First-principles data

With r²SCAN-L, we obtain for In3SbSe2 (I4/mmm) a ΔH_f of -0.41 eV/atom. With GGA-PBEsol, we obtain for Co1 Cr2 Mo1 (No. 225) (remark: doubtful) a ΔH_f of 0.17 eV/atom. Calculations on antiperovskite Co3ZnC with r²SCAN (remark: doubtful) yield a ΔH_f of 0.07 eV/atom. With GGA-PBEsol, we obtain for As2 O1 Ti1 Zr1 (No. 12) a ΔH_f of -1.46 eV/atom. With r²SCAN, we obtain for C1 N5 Ta6 (No. 155) a ΔH_f of -1.18 eV/atom. Calculations on As2 Ga5 N2 P1 (No. 160) with r²SCAN yield a ΔH_f of -0.23 eV/atom. Calculations on Ag1 Al1 Cu2 (No. 99) with MACE-MPA-0 (machine-learned potential) yield a ΔH_f of -0.07 eV/atom. Calculations on Bi1 In1 Ni1 (No. 216) with HSE (remark: doubtful: it includes the strain energy of another functional's geometry) yield a ΔH_f of -0.10 eV/atom. Calculations on Co1 Ni5 (No. 123) with r²SCAN+rVV10 (remark: doubtful: it includes the strain energy of another functional's geometry) yield a ΔH_f of -0.01 eV/atom. Calculations on Nb1 Rh2 (No. 63) with GGA-PBEsol yield a ΔH_f of -0.43 eV/atom. Calculations on Au2 Mg2 Y1 (No. 139) with MS-B86bl yield a ΔH_f of -0.69 eV/atom. Calculations on SrP (P-6m2) with PET-OMat-S (machine-learned potential) yield a ΔH_f of -1.01 eV/atom.